Within HSE06, monoclinic Cu2ZnIn2S5 (Cm) is found to have a volume of 21.2 Å3/atom.